With r2SCAN+rVV10, we obtain for C7H11N3O4 in P21 an E_hull of 355 meV atom⁻¹, a cohesion energy of 4.47 eV per atom and a density of 1.49 g/cc.

Calculations on ZrIrAl in Pnma with DFT-r2SCAN yield a lightness in the CIE L*a*b* color space of 76, a CIELAB a* (+ red, − green) of 1, a b* value of 0.00 and a chroma in the CIE L*a*b* colour space of 1.

With DFT-r2SCAN, we obtain for Ni3Ir2B2 in C2/m a Fermi-level DOS including spin-orbit effects of 0.71 per eV per atom and a cohesive energy including spin-orbit coupling of 5.72 eV per atom.

Calculations on anti-ThCr2Si2-type Ce2BiO2 in I4/mmm with DFT-r2SCAN yield an imaginary part of the interband dielectric function at 3 eV of 6.1 and an imaginary part of the interband dielectric function at 5 eV of 7.1.

Calculations on CsRbGeF6 in P312 with r2SCAN shifted to the HSE06 gap yield a refractive index in the long-wavelength limit of 1.37, an ε∞ of 1.88, a n at 589 nm of 1.38, a long-wavelength Δn of 0.007, an optical birefringence at 589 nm of 0.007 and an Abbe value of 98.

Calculations on Ba2Sr2CaTi5O15 in Pm with r2SCAN shifted to the HSE06 gap yield a refractive index in the long-wavelength limit of 2.20, an ε∞ of 4.85, a n at 589 nm of 2.28, a long-wavelength Δn of 0.033, an optical birefringence at 589 nm of 0.047 and an Abbe value of 21.

Calculations on Rb2PbO3 in Cmc2_1 with DFT-r2SCAN yield an occupation n_4p per Rb atom of 6.0, a normalized first moment of the occupied Rb 4p projected density of states about the VBM of -9.41 eV, an occupation n_6s per Pb atom of 1.0, a normalized first moment of the occupied Pb 6s projected density of states about the VBM of -6.17 eV, an occupation n_6p per Pb atom of 1.0 and a normalized first moment of the occupied Pb 6p projected density of states about the VBM of -2.33 eV.

With DFT-r2SCAN, we obtain for Mg2AgIn in I4/mmm a mean Mg Bader volume of 7.0 Å³, a mean Ag Bader volume of 30.9 Å³ and a mean In Bader volume of 35.9 Å³.

With DFT-HSE06, we obtain for NbTe3 in P2_1/m a calculated bandgap energy of 0.0 eV.

With DFT-r2SCAN, we obtain for Sc5Pt2Au2 in Cmce a ΔHf of -1.0 eV per atom.

With DFT-r2SCAN, we obtain for MnPt2Cu in I4/mmm a N(EF) of 0.38 per eV per atom.

Calculations on CaNi2Al in P63/mmc with DFT-r2SCAN yield a mean Ca Bader volume of 14.9 Å³, a mean Ni Bader volume of 22.8 Å³ and a mean Al Bader volume of 11.4 Å³.

With r2SCAN+U, we obtain for Cr(BF4)F in C2/c a shear modulus of 6.6 GPa, a Young's modulus E of 16.8 GPa, a Poisson's coefficient ν of 0.28, a density of 2.73 g/cc, a bulk modulus (K) of 10.0 GPa and a Ranganathan–Ostoja-Starzewski anisotropy index of 11.

With DFT-HSE06, we obtain for ZnIrF6 in R-3 a max abs(m) in Ir atomic spheres of 0.55 μB.

With DFT-r2SCAN, we obtain for Sr3Pd2O5 in Immm a NN Pd–O separation of 2.01 angstrom and a NN Sr–O separation of 2.47 angstrom.

Calculations on Ba2MgPt2 in Ibam with DFT-r2SCAN yield an occupation n_5p per Ba atom of 6.0, a barium 5p band centre (filled states only, Fermi level at zero) of -13.71 eV, an occupation n_5d per Pt atom of 9.6 and a platinum 5d band centre (filled states only, Fermi level at zero) of -2.68 eV.